DFT results

r²SCAN gives the P$_{N}$ defect in hexagonal indium nitride (uncharged) a distance between P and its 3 nearest In neighbours of 2.43 Å, a P–In bond-stretching stiffness for each of the 3 In atoms closest to P of 8.7 eV/Å², a P–In distance (4th nearest In atom) of 2.45 Å and a P–In stretching force constant for the 4th nearest In atom of 8.0 eV/Å².